DFT results

low-density a-InGaZnO4 (ρ = 5.24 g/cm³), O atom (bonded to 2 In, 1 Ga and 1 Zn; 3.86 Å from the defect) at interstitial H (charge -1; as a hydroxyl; nearest metals Zn at 2.5 Å, Ga at 2.7 Å, In at 2.9 Å, Ga at 3.3 Å and Ga at 3.6 Å) by HSE06 on r2SCAN geometries (remark: such values missed their lab check; a learned potential made the glass; metals trap two of the electrons, and in HSE06 such forms are almost never as stable as charge +1; includes a lasting rearrangement of the glass) → quadrupole coupling C_Q of ¹⁷O -3.31 MHz